compound & system & functional & remark & stable charge with the Fermi level at the VBM of Ge [e] & stable charge with the Fermi level at the CBM of Ge [e] \\
\hline
B_Ge–H complex near the Ge(001)/GeO$_2$ interface & located in Ge, interface 1 at a distance of 3.6 Å & TASK & one site in one model; shallow levels aren't counted & 0.00 & -2 \\